Formula & System & Theory & Remark & Result \\
\hline
monoclinic HfO$_{2}$(001) sandwiched between Ti$_{3}$AlC(001) electrodes & O atom (bonded to 3 Hf at 2.06 to 2.36 Å and 1 Ti at 2.26 Å; 3.9 Å from the defect's centre; 3.1 Å into the monoclinic HfO2(001) from the electrode's outer plane) at Cl on C's site (0.8 Å into the electrode from the electrode's outer plane) in a stack & LAK ΔSCF on r2SCAN geometries & atoms' shifts narrowly missed their lab check; one small model of the interface; includes a wider rearrangement of the stack; the stack's own moments are left out; the oxide's binding energies are probably too high & O 1s BE (vs. E$_{F}$, calibrated to one measured line) 531.58 eV \\
amorphous In-Ga-Zn oxide (In:Ga:Zn = 5:1:6) & Ga atom (with a share of the trapped electrons; neighbours O at 1.84, 1.86 and 1.94 Å; nearest metal Zn at 2.65 Å; 1.41 Å from the defect) at an O vacancy (charge 0; the missing O was bonded to 1 In, 1 Ga and 2 Zn; nearest metals Ga at 1.4 Å, Zn at 1.6 Å, Zn at 1.7 Å, In at 2.7 Å and Zn at 3.3 Å) & r2SCAN & not checked against measurements; a learned potential made the glass; with the core hole its sign may differ & Ga 1s binding energy shift in the initial-state approximation, relative to the Ga mean in the pristine film 0.52 eV; Ga 1s binding energy shift without final-state effects, relative to the same atom in the absence of the defect 0.38 eV \\